Calculated properties

cubic AlAgK₂Cl₆ (Fm3̄m, cubic) was studied in HSE06, where its theoretical bandgap equals 3.70 eV.
orthorhombic AlGaAsSb (Pmm2, orthorhombic) was studied in r2SCAN, where its theoretical bandgap equals 0.49 eV.
SrTaO3 (Pm-3m) (on the lattice of BaTaO3) was studied in PBE, where its theoretical bandgap equals 0.00 eV.
Experimentally, unstrained TiO2 (brookite, Pbca) has a band gap of 3.0 eV. brookite TiO2 (Pbca) (+2.4% biaxial strain in the (001) plane, other dimensions held) was studied in rev-vdW-DF2, where its theoretical bandgap equals 2.26 eV.
monoclinic SnGeSiN₄ (Pm, monoclinic) (+0.5% uniaxial deformation along [100]) was studied in HSE06@PBE, where its theoretical bandgap equals 3.00 eV.
Within rev-vdW-DF2, Hf6TaNbC8 (C2/m) (-1.5% biaxial strain in the (001) plane) is found to have a theoretical bandgap of 0.00 eV.
CdTiO2Te (P4/mmm) was studied in r2SCAN, where its theoretical bandgap equals 0.00 eV.
tetragonal Th₂SbPTe₂ (P4̄m2, tetragonal) (at the lattice parameters of Th₂AsPTe₂) was studied in r2SCAN, where its theoretical bandgap equals 0.00 eV.